DFT results

- gaseous Mo(NtBu)2H, name: bis(tert-butylimido)hydridomolybdenum: PBE0-D3(BJ)//ωB97X-D3(BJ) (remark: not checked against measurements; lacks the spin-orbit correction) vertical electron affinity 0.75 eV
- gaseous TiF(NH3), name: amminefluorotitanium: B2GP-PLYP-D3(BJ)//ωB97X-D3(BJ) (remark: not checked against measurements; a ground state's spin is unsure; spin-contaminated) vertical electron affinity 0.45 eV, adiabatic electron affinity 0.50 eV
- gaseous ZnI2, name: zinc diiodide: r²SCAN-D4//ωB97X-D3(BJ) (remark: not checked against measurements; probably a little low, as the bonds to iodine come out too short) vertical electron affinity 0.49 eV, anion vertical detachment energy 2.42 eV
- gaseous RhI2, name: rhodium diiodide: PBE0-D3(BJ)//ωB97X-D3(BJ) (remark: not checked against measurements; a ground state's spin is unsure; probably a little low, as the bonds to iodine come out too short) vertical electron affinity 3.31 eV
- gaseous RhOF2, name: difluorooxorhodium: ωB97M-V//ωB97X-D3(BJ) (remark: not checked against measurements; spin-contaminated) vertical electron affinity 2.60 eV
- gaseous OsBr4, name: osmium tetrabromide: B2GP-PLYP-D3(BJ)//ωB97X-D3(BJ) (remark: not checked against measurements; a ground state's spin is unsure; spin-contaminated) vertical electron affinity 2.33 eV
- gaseous LaF2, name: lanthanum difluoride: ωB97M-V//ωB97X-D3(BJ) (remark: not checked against measurements) vertical electron affinity 0.95 eV
- gaseous Rh(chd), name: (1,3-cyclohexadiene)rhodium: B2GP-PLYP-D3(BJ)//ωB97X-D3(BJ) (remark: not checked against measurements; spin-contaminated) vertical electron affinity 0.28 eV, adiabatic electron affinity 0.34 eV, anion vertical detachment energy 0.36 eV
- gaseous CHCl, name: chloromethylene: r²SCAN-D4//ωB97X-D3(BJ) (remark: not checked against measurements; a ground state's spin is unsure) vertical electron affinity 0.98 eV
- gaseous Ni(C2H4)(CO), name: carbonyl(ethylene)nickel: r²SCAN-D4//ωB97X-D3(BJ) (remark: not checked against measurements) vertical electron affinity 0.46 eV
- gaseous AlF2Br, name: bromodifluoroaluminium: PBE0-D3(BJ)//ωB97X-D3(BJ) (remark: not checked against measurements) vertical electron affinity 0.32 eV, adiabatic electron affinity 1.29 eV, anion vertical detachment energy 2.50 eV
- gaseous Ru(allyl)I(CO), name: (allyl)(carbonyl)iodoruthenium: B2GP-PLYP-D3(BJ)//ωB97X-D3(BJ) (remark: not checked against measurements; probably a little low, as the bonds to iodine come out too short) vertical electron affinity 0.90 eV, anion vertical detachment energy 3.09 eV
- gaseous WCl5(OH), name: pentachloro(hydroxo)tungsten: ωB97M-V//ωB97X-D3(BJ) (remark: not checked against measurements; far from the other functionals) vertical electron affinity 3.92 eV, adiabatic electron affinity 4.19 eV, anion vertical detachment energy 4.40 eV
- gaseous InCl2I, name: dichloroiodoindium: PBE0-D3(BJ)//ωB97X-D3(BJ) (remark: not checked against measurements; probably a little low, as the bonds to iodine come out too short) vertical electron affinity 1.23 eV, anion vertical detachment energy 3.29 eV
- gaseous Si(SiH3)2, name: bis(silyl)silicon: PBE0-D3(BJ)//ωB97X-D3(BJ) (remark: not checked against measurements) vertical electron affinity 1.88 eV, adiabatic electron affinity 2.17 eV, anion vertical detachment energy 2.32 eV
- gaseous Cr(CO)2, name: dicarbonylchromium: PBE0-D3(BJ)//ωB97X-D3(BJ) (remark: not checked against measurements; lacks the spin-orbit correction) vertical electron affinity 0.75 eV
- gaseous Pd(O2CH), name: (formato)palladium: PBE0-D3(BJ)//ωB97X-D3(BJ) (remark: not checked against measurements; lacks the spin-orbit correction) vertical electron affinity 0.89 eV
- gaseous CFClBrI, name: bromochlorofluoroiodomethane: CCSD(T)//ωB97X-D3(BJ) (remark: not checked against measurements) vertical electron affinity 0.56 eV, adiabatic electron affinity 1.60 eV, anion vertical detachment energy 2.54 eV
- gaseous Si(SiH3)Cl, name: chloro(silyl)silicon: CCSD(T)//ωB97X-D3(BJ) (remark: not checked against measurements) vertical electron affinity 1.42 eV, adiabatic electron affinity 1.64 eV, anion vertical detachment energy 1.83 eV
- gaseous HfH, name: hafnium monohydride: ωB97M-V//ωB97X-D3(BJ) (remark: not checked against measurements) vertical electron affinity 0.21 eV, adiabatic electron affinity 0.22 eV, anion vertical detachment energy 0.34 eV
- gaseous LaCp2, name: bis(cyclopentadienyl)lanthanum: ωB97M-V//ωB97X-D3(BJ) (remark: not checked against measurements; spin-contaminated) vertical electron affinity 0.26 eV
- gaseous PtI, name: platinum monoiodide: ωB97M-V//ωB97X-D3(BJ) (remark: not checked against measurements; includes a large, rough spin-orbit shift; probably a little low, as the bonds to iodine come out too short) vertical electron affinity 2.07 eV, anion vertical detachment energy 2.09 eV
- gaseous ReI, name: rhenium monoiodide: B2GP-PLYP-D3(BJ)//ωB97X-D3(BJ) (remark: not checked against measurements; a ground state's spin is unsure; probably a little low, as the bonds to iodine come out too short) vertical electron affinity 1.92 eV
- gaseous CHBr, name: bromomethylene: PBE0-D3(BJ)//ωB97X-D3(BJ) (remark: not checked against measurements; a ground state's spin is unsure) vertical electron affinity 1.32 eV, adiabatic electron affinity 1.59 eV